Relaxed structures from a DFT study of interstitial H at the Al core of the 30° Shockley partial in AlAs (F-43m)

They can include metastable forms and reference structures, such as a clean host or a free molecule. Learned potentials proposed many of the starting structures, and made any amorphous part.

The defect in the perfect supercell (Al288As288H, net moment 1 μB), relaxed in r2SCAN:
577
Lattice="20.8685 -19.675 0 20.8685 19.675 0 0 0 16.0646" pbc="T T T"
As 20.868 -17.216 0
Al 23.187 -16.396 0
As 16.23 -13.937 0
As 23.188 -13.936 -0.001
Al 18.549 -13.118 -0.001
Al 25.506 -13.116 -0.001
As 11.594 -10.656 0.001
As 18.549 -10.659 -0.001
Al 13.912 -9.837 0
Al 20.867 -9.839 -0.002
As 13.912 -7.378 0
Al 9.277 -6.557 0.001
Al 16.23 -6.559 -0.001
As 9.275 -4.098 0
As 16.23 -4.1 -0.001
Al 4.639 -3.277 0.001
Al 11.594 -3.279 0
As 4.638 -0.818 0
As 11.594 -0.819 0
As 18.55 -0.823 0
As 39.418 -0.821 0
Al 0 -0.001 0.001
Al 6.957 0.002 0
Al 13.912 -0.001 0
Al 20.868 -0.001 -0.001
As 6.957 2.461 0
As 13.913 2.458 0.001
As 20.869 2.458 0.002
Al 9.276 3.281 0
Al 16.233 3.273 0.001
Al 23.187 3.28 0
Al 37.099 3.278 -0.001
As 9.277 5.741 -0.001
As 16.234 5.731 0.006
As 23.188 5.739 0.004
As 30.142 5.742 0
Al 11.595 6.562 0.001
Al 18.551 6.556 0.007
Al 25.506 6.56 0.002
Al 32.462 6.56 0
As 18.552 9.017 0.01
As 25.508 9.019 0.004
Al 20.872 9.839 0.008
Al 27.826 9.84 0.002
As 20.877 12.298 0.007
As 27.828 12.299 0.002
Al 23.194 13.118 0.002
As 23.189 15.577 0.002
Al 18.547 16.394 0.001
Al 13.953 9.732 0.067
Al 16.345 13.115 0.067
As 14.187 12.104 0.455
Al 19.708 -16.397 2.008
As 19.709 -13.937 2.007
As 26.667 -13.934 2.007
Al 15.071 -13.117 2.007
Al 22.027 -13.117 2.007
As 15.071 -10.658 2.008
As 22.027 -10.658 2.006
As 28.988 -10.654 2.005
Al 10.434 -9.836 2.008
Al 17.389 -9.838 2.007
Al 24.346 -9.838 2.005
As 10.435 -7.377 2.009
As 17.388 -7.379 2.007
As 24.343 -7.378 2.003
As 31.31 -7.375 1.99
Al 12.753 -6.558 2.008
Al 19.706 -6.56 2.006
Al 26.661 -6.558 2.001
As 5.798 -4.097 2.009
As 12.752 -4.099 2.008
As 19.707 -4.101 2.006
As 26.661 -4.098 2.001
As 33.621 -4.106 1.99
Al 8.116 -3.278 2.009
Al 15.071 -3.28 2.007
Al 22.025 -3.279 2.004
Al 28.979 -3.276 2.001
Al 35.941 -3.285 2.007
As 1.162 -0.817 2.009
As 8.115 -0.819 2.008
As 15.071 -0.821 2.008
As 22.026 -0.82 2.006
As 28.982 -0.817 2.002
As 35.939 -0.824 2.006
Al 3.48 0.003 2.009
Al 10.434 -0.001 2.008
Al 17.391 -0.004 2.008
Al 24.344 0.001 2.004
Al 31.3 0.004 2.001
Al 38.258 -0.002 2.008
As 3.479 2.462 2.008
As 10.433 2.458 2.009
As 17.392 2.454 2.011
As 24.346 2.46 2.008
As 31.301 2.463 2.005
As 38.258 2.458 2.007
Al 5.798 3.281 2.008
Al 12.752 3.275 2.009
Al 19.709 3.277 2.011
Al 26.663 3.282 2.006
Al 33.621 3.28 2.006
As 12.755 5.733 2.01
As 19.711 5.736 2.014
As 26.665 5.741 2.009
As 33.621 5.739 2.007
Al 15.092 6.503 2.044
Al 8.118 6.561 2.008
Al 22.029 6.559 2.012
Al 28.983 6.562 2.008
As 22.031 9.018 2.015
As 28.984 9.021 2.009
Al 10.44 9.839 2.006
Al 17.406 9.827 2.03
Al 24.349 9.84 2.012
As 24.353 12.299 2.012
Al 19.769 13.117 2.045
Al 26.67 13.119 2.01
As 19.715 15.577 2.01
Al 22.032 16.4 2.01
Al 33.628 -6.562 2.124
As 15.108 8.944 2.069
As 17.472 12.289 2.069
As 20.868 -17.216 4.016
Al 23.187 -16.395 4.016
As 16.23 -13.937 4.015
As 23.187 -13.936 4.015
Al 18.549 -13.118 4.015
Al 25.506 -13.116 4.015
As 11.593 -10.656 4.016
As 18.549 -10.659 4.015
As 25.506 -10.656 4.013
Al 13.912 -9.837 4.016
Al 20.867 -9.839 4.014
Al 27.825 -9.836 4.012
As 13.911 -7.378 4.015
As 20.865 -7.38 4.013
As 27.823 -7.377 4.007
Al 9.277 -6.557 4.017
Al 16.229 -6.559 4.014
Al 23.182 -6.558 4.01
Al 30.142 -6.558 4
As 9.275 -4.098 4.017
As 16.229 -4.1 4.015
As 23.184 -4.099 4.011
As 30.142 -4.098 4.004
As 37.101 -4.103 4.016
Al 4.641 -3.276 4.018
Al 11.594 -3.279 4.016
Al 18.548 -3.281 4.014
Al 25.501 -3.277 4.008
Al 32.461 -3.278 4
As 4.639 -0.817 4.017
As 11.593 -0.821 4.016
As 18.549 -0.823 4.016
As 25.503 -0.818 4.011
As 32.46 -0.819 4.007
As 39.418 -0.821 4.016
Al 0 0 4.017
Al 6.958 0.002 4.016
Al 13.912 -0.003 4.017
Al 20.866 -0.001 4.015
Al 27.821 0.003 4.009
Al 34.78 -0.001 4.013
As 6.957 2.461 4.016
As 13.913 2.455 4.018
As 20.868 2.458 4.018
As 27.823 2.462 4.013
As 34.78 2.459 4.014
Al 9.276 3.28 4.016
Al 16.239 3.254 4.031
Al 23.186 3.28 4.016
Al 30.141 3.284 4.011
Al 37.099 3.278 4.015
As 9.277 5.74 4.016
As 16.25 5.704 4.048
As 23.188 5.739 4.02
As 30.142 5.742 4.015
Al 18.559 6.549 4.029
Al 11.598 6.557 4.017
Al 25.506 6.561 4.017
Al 32.461 6.56 4.015
As 11.598 9.018 4.015
As 18.564 9.008 4.035
As 25.508 9.02 4.02
Al 13.922 9.826 4.037
Al 20.881 9.833 4.03
Al 27.826 9.841 4.017
As 20.908 12.292 4.048
As 27.828 12.3 4.018
Al 16.246 13.112 4.037
Al 23.214 13.119 4.032
As 23.192 15.578 4.019
Al 18.553 16.393 4.017
As 13.927 12.287 4.098
Al 19.709 -16.396 6.024
As 19.709 -13.937 6.023
As 26.666 -13.935 6.023
Al 15.071 -13.117 6.023
Al 22.027 -13.117 6.023
As 15.071 -10.658 6.023
As 22.026 -10.658 6.022
As 28.984 -10.655 6.021
Al 10.435 -9.835 6.024
Al 17.389 -9.839 6.023
Al 24.344 -9.837 6.02
As 10.435 -7.377 6.025
As 17.386 -7.38 6.022
As 24.341 -7.378 6.017
As 31.297 -7.375 6.014
Al 12.753 -6.558 6.024
Al 19.703 -6.56 6.019
Al 26.659 -6.556 6.012
As 5.8 -4.096 6.026
As 12.753 -4.099 6.024
As 19.706 -4.101 6.021
As 26.661 -4.097 6.015
As 33.617 -4.095 6.014
Al 8.118 -3.277 6.025
Al 15.071 -3.281 6.024
Al 22.023 -3.279 6.019
Al 28.979 -3.276 6.011
Al 35.938 -3.28 6.021
As 1.16 -0.819 6.025
As 8.117 -0.818 6.025
As 15.072 -0.822 6.025
As 22.025 -0.82 6.022
As 28.98 -0.816 6.015
As 35.939 -0.82 6.022
Al 3.479 0.001 6.025
Al 10.435 0.001 6.025
Al 17.393 -0.011 6.029
Al 24.342 0.003 6.019
Al 31.298 0.005 6.013
Al 38.258 -0.001 6.023
As 17.397 2.444 6.037
As 3.478 2.46 6.024
As 10.435 2.46 6.025
As 24.345 2.461 6.023
As 31.3 2.464 6.018
As 38.258 2.458 6.023
Al 5.797 3.28 6.024
Al 12.755 3.278 6.026
Al 19.712 3.274 6.03
Al 26.662 3.283 6.02
Al 33.62 3.281 6.021
As 12.756 5.737 6.026
As 19.716 5.733 6.037
As 26.665 5.742 6.024
As 33.621 5.74 6.023
Al 15.078 6.548 6.037
Al 8.116 6.56 6.023
Al 22.033 6.556 6.032
Al 28.982 6.565 6.021
As 15.081 9.007 6.043
As 22.037 9.014 6.037
As 28.984 9.023 6.024
Al 10.435 9.84 6.021
Al 17.398 9.833 6.038
Al 24.353 9.838 6.031
As 17.404 12.293 6.043
As 24.364 12.297 6.039
Al 19.721 13.115 6.038
Al 26.677 13.12 6.031
As 19.712 15.575 6.027
Al 22.03 16.396 6.026
Al 33.616 -6.554 6.06
As 20.868 -17.216 8.032
Al 23.187 -16.396 8.032
As 16.23 -13.937 8.031
As 23.186 -13.937 8.031
Al 18.549 -13.118 8.031
Al 25.505 -13.117 8.03
As 11.594 -10.655 8.032
As 18.548 -10.659 8.031
As 25.503 -10.657 8.028
Al 13.913 -9.837 8.032
Al 20.866 -9.839 8.029
Al 27.82 -9.835 8.027
As 13.912 -7.378 8.032
As 20.859 -7.38 8.026
As 27.812 -7.376 8.021
Al 9.28 -6.556 8.035
Al 16.23 -6.559 8.031
Al 23.174 -6.558 8.02
Al 30.129 -6.554 8.014
As 9.276 -4.097 8.033
As 16.23 -4.101 8.032
As 23.181 -4.099 8.025
As 30.136 -4.094 8.019
As 37.099 -4.099 8.03
Al 4.639 -3.278 8.034
Al 11.595 -3.278 8.033
Al 18.549 -3.284 8.032
Al 25.498 -3.275 8.021
Al 32.453 -3.267 8.014
As 4.638 -0.819 8.033
As 11.594 -0.819 8.033
As 18.552 -0.827 8.036
As 25.501 -0.816 8.025
As 32.456 -0.809 8.021
As 39.418 -0.82 8.032
Al 0 0 8.033
Al 6.957 0.001 8.033
Al 13.913 -0.001 8.033
Al 20.869 -0.003 8.033
Al 27.818 0.006 8.021
Al 34.777 0.003 8.027
As 6.957 2.461 8.032
As 13.914 2.458 8.034
As 20.871 2.456 8.037
As 27.822 2.465 8.027
As 34.779 2.462 8.029
Al 9.275 3.28 8.032
Al 16.234 3.274 8.039
Al 23.189 3.278 8.034
Al 30.138 3.292 8.021
Al 37.099 3.279 8.031
As 9.275 5.74 8.032
As 16.236 5.732 8.045
As 23.191 5.737 8.039
As 30.141 5.748 8.028
Al 11.595 6.559 8.033
Al 18.554 6.556 8.042
Al 25.509 6.559 8.035
Al 32.462 6.561 8.031
As 11.594 9.019 8.03
As 18.555 9.015 8.046
As 25.511 9.018 8.039
Al 13.915 9.833 8.043
Al 20.873 9.836 8.042
Al 27.828 9.84 8.035
As 13.92 12.292 8.034
As 20.876 12.296 8.046
As 27.832 12.299 8.039
Al 16.236 13.116 8.044
Al 23.194 13.117 8.04
As 23.189 15.577 8.035
Al 18.55 16.395 8.033
Al 19.708 -16.397 10.04
As 19.708 -13.938 10.039
As 26.665 -13.936 10.039
Al 15.072 -13.115 10.04
Al 22.026 -13.118 10.039
As 15.072 -10.657 10.04
As 22.024 -10.659 10.038
As 28.98 -10.655 10.036
Al 10.436 -9.836 10.041
Al 17.39 -9.838 10.039
Al 24.341 -9.839 10.036
Al 31.296 -9.831 10.03
As 10.438 -7.377 10.043
As 17.389 -7.379 10.039
As 24.323 -7.38 10.027
As 31.288 -7.371 10.02
Al 12.755 -6.558 10.041
Al 19.707 -6.561 10.038
Al 26.632 -6.554 10.015
Al 33.609 -6.55 10.001
As 5.798 -4.097 10.042
As 12.754 -4.098 10.041
As 19.708 -4.103 10.04
As 26.653 -4.095 10.027
As 33.61 -4.087 10.02
Al 8.117 -3.277 10.041
Al 15.072 -3.28 10.04
Al 22.025 -3.28 10.036
Al 28.968 -3.268 10.021
Al 35.932 -3.275 10.031
As 1.159 -0.82 10.041
As 8.116 -0.818 10.041
As 15.072 -0.82 10.041
As 22.028 -0.822 10.04
As 28.976 -0.81 10.028
As 35.937 -0.816 10.036
Al 3.478 0 10.041
Al 10.435 0.001 10.041
Al 17.391 -0.003 10.042
Al 24.345 0.001 10.037
Al 31.287 0.029 10.016
Al 38.257 0 10.039
As 3.478 2.46 10.04
As 10.435 2.461 10.04
As 17.393 2.455 10.046
As 24.347 2.459 10.041
As 31.296 2.482 10.029
As 38.258 2.459 10.039
Al 5.797 3.28 10.04
Al 12.754 3.279 10.041
Al 19.711 3.277 10.044
Al 26.665 3.282 10.038
Al 33.62 3.284 10.037
As 12.754 5.739 10.041
As 19.712 5.736 10.049
As 26.667 5.74 10.042
As 33.621 5.742 10.039
Al 8.115 6.56 10.039
Al 15.074 6.556 10.05
Al 22.031 6.557 10.046
Al 28.984 6.562 10.04
As 22.032 9.017 10.049
As 28.986 9.02 10.043
Al 24.35 9.838 10.046
As 24.352 12.297 10.047
Al 26.669 13.119 10.044
As 19.71 15.575 10.042
Al 22.029 16.396 10.042
As 15.073 9.016 10.055
Al 17.392 9.837 10.052
As 17.393 12.297 10.055
Al 19.712 13.116 10.05
As 20.868 -17.216 12.048
Al 23.186 -16.397 12.048
As 16.231 -13.935 12.048
As 23.186 -13.938 12.047
Al 18.55 -13.117 12.048
Al 25.504 -13.118 12.047
As 11.595 -10.656 12.049
As 18.549 -10.658 12.048
As 25.501 -10.659 12.045
Al 13.913 -9.837 12.048
Al 20.867 -9.839 12.047
Al 27.818 -9.837 12.042
As 13.913 -7.378 12.049
As 20.864 -7.38 12.047
As 27.773 -7.378 12.019
Al 9.278 -6.557 12.05
Al 16.231 -6.559 12.048
Al 23.181 -6.559 12.044
Al 30.075 -6.548 11.995
As 9.276 -4.097 12.049
As 16.231 -4.1 12.048
As 23.183 -4.1 12.045
As 30.126 -4.087 12.025
As 37.098 -4.093 12.039
Al 4.638 -3.278 12.05
Al 11.594 -3.278 12.048
Al 18.549 -3.282 12.047
Al 25.5 -3.278 12.04
Al 32.43 -3.218 11.996
As 4.638 -0.819 12.049
As 11.594 -0.819 12.049
As 18.551 -0.823 12.049
As 25.504 -0.819 12.045
As 32.445 -0.772 12.02
As 39.417 -0.819 12.048
Al -0.001 0 12.049
Al 6.956 0.001 12.048
Al 13.913 0 12.049
Al 20.869 -0.001 12.048
Al 27.821 0.005 12.041
Al 34.778 0.006 12.043
As 6.956 2.46 12.048
As 13.913 2.46 12.05
As 27.823 2.463 12.046
As 34.78 2.465 12.046
Al 9.275 3.28 12.048
Al 23.188 3.279 12.049
Al 30.141 3.285 12.046
Al 37.099 3.281 12.047
As 9.274 5.74 12.048
As 30.143 5.744 12.049
Al 11.593 6.557 12.048
Al 32.462 6.56 12.048
As 11.588 9.018 12.039
As 13.91 12.299 11.975
Al 18.551 16.397 12.049
As 20.87 2.458 12.051
Al 16.233 3.276 12.053
As 16.234 5.735 12.056
As 23.189 5.738 12.053
Al 18.552 6.557 12.056
Al 25.507 6.559 12.051
As 18.552 9.017 12.06
As 25.508 9.019 12.053
Al 13.9 9.84 12.055
Al 20.871 9.837 12.056
Al 27.826 9.84 12.051
As 20.873 12.296 12.057
As 27.828 12.299 12.051
Al 16.225 13.128 12.055
Al 23.191 13.117 12.054
As 23.188 15.577 12.051
Al 33.414 -6.412 13.739
Al 31.302 -9.834 14.041
As 31.199 -7.376 13.993
Al 26.656 -6.556 14.049
As 26.659 -4.097 14.049
As 33.586 -4.002 13.994
Al 28.975 -3.273 14.04
Al 35.937 -3.28 14.042
As 28.98 -0.815 14.049
Al 19.709 -16.396 14.056
As 19.709 -13.937 14.056
As 26.665 -13.936 14.055
Al 15.072 -13.116 14.056
Al 22.027 -13.118 14.056
As 15.072 -10.657 14.056
As 22.026 -10.659 14.055
As 28.983 -10.655 14.052
Al 10.435 -9.836 14.057
Al 17.39 -9.838 14.056
Al 24.345 -9.838 14.054
As 10.436 -7.377 14.057
As 17.389 -7.379 14.056
As 24.339 -7.379 14.053
Al 12.754 -6.558 14.056
Al 19.707 -6.56 14.055
As 5.798 -4.097 14.058
As 12.753 -4.099 14.056
As 19.708 -4.101 14.055
Al 8.117 -3.277 14.057
Al 15.072 -3.28 14.056
Al 22.026 -3.28 14.053
As 1.159 -0.82 14.057
As 8.116 -0.818 14.056
As 15.072 -0.821 14.056
As 22.027 -0.821 14.055
As 35.938 -0.819 14.053
Al 3.478 0 14.057
Al 10.435 0.001 14.057
Al 17.391 -0.004 14.057
Al 24.345 0.001 14.053
Al 31.297 0.008 14.05
Al 38.257 0 14.056
As 3.478 2.46 14.056
As 10.435 2.461 14.056
As 17.393 2.455 14.059
As 24.346 2.46 14.057
As 31.3 2.466 14.054
As 38.258 2.459 14.056
Al 5.797 3.28 14.056
Al 12.754 3.28 14.058
Al 19.71 3.278 14.059
Al 26.664 3.281 14.055
Al 33.621 3.281 14.055
As 12.754 5.741 14.058
As 19.711 5.737 14.063
As 26.666 5.74 14.058
As 33.621 5.74 14.056
Al 8.114 6.56 14.056
Al 15.074 6.558 14.062
Al 22.029 6.559 14.061
Al 28.984 6.562 14.057
As 15.071 9.021 14.063
As 22.03 9.018 14.064
As 28.985 9.02 14.058
Al 17.392 9.837 14.068
Al 24.349 9.838 14.06
As 17.388 12.297 14.063
As 24.352 12.298 14.06
Al 19.711 13.115 14.063
Al 26.669 13.119 14.058
As 19.708 15.575 14.058
Al 22.028 16.396 14.059
H 34.168 -6.947 15.114
Al 30.137 -6.546 16.05
Al 32.449 -3.277 16.05
As 25.506 -10.656 16.062
Al 27.826 -9.836 16.062
As 20.865 -7.38 16.063
As 27.821 -7.376 16.058
Al 23.182 -6.559 16.061
As 23.184 -4.099 16.061
As 30.133 -4.092 16.051
As 37.093 -4.105 16.059
Al 18.549 -3.281 16.063
Al 25.502 -3.278 16.058
As 25.504 -0.819 16.061
As 32.459 -0.817 16.059
Al 27.822 0.003 16.059
Al 34.779 -0.001 16.062
As 27.823 2.462 16.063
As 34.78 2.458 16.063
Al 30.141 3.284 16.062
As 11.598 9.027 16.058
